Calculations on Br2ICl (C2/m) with rev-vdW-DF2 yield a formation energy of -0.4 eV/atom.

With HSE12, we obtain for the (0 1 0) BiCaS2Br surface (#12) (film thickness 4.0 Å) an electron affinity of 3.3 eV.

Calculations on Sc2Hf2N3 (C2/m) with MACE-MPA-0 (machine-learned potential) (remark: without LO-TO splitting) yield a highest zone-center phonon frequency of 512 cm-1.

With r2SCAN+SOC, we obtain for In2Pt3 (#194) a density of states within about 0.4 eV of the Fermi level of 0.249 states/eV per atom.